Calculated properties

Compound & Symmetry & System & Theory & Remark & Result \\
\hline
6H-BaRuO3 & P63/mmc & (10-11)-oriented surface & r2SCAN & - & surface formation energy 1.02 J/m^2 \\
BaAgSeF & P4/nmm & - & r2SCAN & - & formation energy from the elements -2.28 eV/atom \\
Ba2PrGaS5 & Fmmm & (111)-oriented surface & r2SCAN & - & surface formation energy 0.56 J/m^2 \\
CuSc8Al7F48 & P-1 & (110)-oriented surface & r2SCAN & - & surface formation energy 0.80 J/m^2 \\
Zn3AuGaS5 & P1 & - & HSE06 & - & calculated smallest valence-to-conduction band separation at the same k-point 2.45 eV; calculated SOC-corrected band gap 2.38 eV \\
Dy2O2(SO4) & C2/c & - & r²SCAN+rVV10 & 4f moments left out & net magnetic moment μ 0.00 μB/atom \\
Nb3MoSe8 & Pm & - & rev-vdW-DF2 & - & formation energy from the elements -0.82 eV/atom \\
Hg12Cd11BeO24 & C2/m & - & r²SCANh & - & formation energy from the elements -0.85 eV/atom \\
Fe2GeSi & P4/mmm & interstitial F & r2SCAN & - & single-atom fluorine binding energy in the host -1.93 eV; relaxation volume Ω_rel of an interstitial fluorine atom 35.7 Å³; net spin moment change of the simulation cell after inserting one fluorine atom 1.66 μ_B \\
Zr2ZnN & P63/mmc & slab: large & r2SCAN & - & r²SCAN ΔE_ads(F) -2.98 eV \\
TeSe2 & R-3m & - & r²SCAN+rVV10 & - & volume 28.1 A^3/atom \\
InGa2AlO6 & Cm & - & r²SCAN+rVV10 & - & bulk elastic modulus 170 GPa \\
Ti2InN & P63/mmc & (10-10)-oriented surface & LDA & - & electron work function 4.12 eV \\
Zr15MoO32 & P1 & - & r2SCAN & - & G-modulus 93 GPa; Young's modulus of elasticity 240 GPa \\
TlCdHfF7 & Cmcm & - & r2SCAN & - & formation energy from the elements -3.21 eV/atom \\
L12 HfPt3 & Pm-3m & neutral Pt vacancy & r²SCAN with the RPA's correction & - & formation energy of a neutral Pt vacancy including the random phase approximation correction 2.52 eV \\